Simulation summary

PET-OMAD-S (machine-learned potential) run on Sc4MgZn3Sn4 (Imm2) finished: lowest optical phonon at the zone centre (negative if imaginary) = -42.15 cm⁻¹
r2SCAN run on ScI3 (R-3), -1.5% biaxial strain parallel to (0001) finished: theoretical band gap = 2.25 eV
PBEsol run on NaAuF2 (P21/m) finished: mean distance from Au to its 8 nearest neighbours = 2.682 Å
SevenNet-0 (machine-learned potential) run on GeBiF5 (C2/c) finished: volume = 20.0 Å³ per atom
PBEsol run on MgZrCu (P4/nmm), on the lattice of MgZrAg finished: density of states within about 0.2 eV of the Fermi level = 0.477 states/eV per atom, Drude plasma energy (mean over directions) = 4.145 eV, Drude plasma energy (in the basal plane) = 4.318 eV, Drude plasma energy (along c) = 3.774 eV, resistivity times mean free path, ρλ (mean over directions) = 16.22 10⁻¹⁶ Ω m², resistivity times mean free path, ρλ (in the basal plane) = 15.45 10⁻¹⁶ Ω m²
PBEsol run on BeHg2Zn2Te5 (R3m) finished: mean electron mass = 0.04 electron masses
DD-RSH-CAM run on KAgF2 (P63/mmc) finished: theoretical smallest direct gap = 7.426 eV
HSE12 run on Zn2GeSiN4 (Pm), lattice parameters set to Zn2SnSiN4 values finished: theoretical smallest direct gap = 2.043 eV
rMS-RPBEl run on LiICl2 (P63/mmc) finished: mean electron mass = 0.67 electron masses
PBEsol run on MgAl2O4 spinel (Fd-3m), +1.6% uniaxial strain along [110] finished: lowest optical phonon at the zone centre (negative if imaginary) = 249.7 cm⁻¹, mean lattice thermal conductivity at 300 K = 32.05 W/(m K), mean lattice thermal conductivity at 300 K with a single isotope of each element = 32.41 W/(m K) [expt.: unstrained MgAl2O4 (Fd-3m): thermal conductivity 15 W/(m K) (ceramic)]
r2SCAN run on La3Bi2Te (Immm) (remark: without LO-TO splitting) finished: top optical phonon = 128 cm⁻¹
r2SCAN run on OsRuSb4 (P2/m) finished: mean distance from the Sb site to its 4 nearest neighbours = 2.717 Å
PBEsol run on Zr2N2O (I4/mmm) finished: lowest optical phonon at the zone centre (negative if imaginary) = 163.2 cm⁻¹
r2SCAN run on Y4CNO2 (I4/mmm) finished: volume = 14.7 Å³ per atom
HSE06 run on η-Mn3N2, ε = -2.4% along [001], all other strain components zero finished: theoretical band gap = 0.00 eV
LDA run on Pd2PtAl (P4/mmm) finished: energy of formation = -0.58 eV per atom
r2SCAN+D3(BJ) run on Ag2SrSnCl6 (R3) finished: volume = 27.1 Å³ per atom
r2SCAN run on Ni2AgCuIn2 (P3m1), -2% biaxial strain in the (11-20) plane finished: theoretical band gap = 0.00 eV
PBEsol run on MgNi2In (P63/mmc) finished: bulk modulus = 115 GPa
r2SCAN run on VMoF6 (R-3) finished: net moment = 0.62 μB per atom
PBEsol run on TaPbP (P4/nmm) finished: energy of formation = 0.35 eV per atom
PBEsol run on Pt7Ag (Fm-3m) finished: bulk modulus = 266 GPa
GLLB-SC run on BaSr2S3 (Immm) finished: theoretical band gap = 4.24 eV
WC run on FeB-type TiSi (Pnma) finished: density of states within about 0.2 eV of the Fermi level = 0.311 states/eV per atom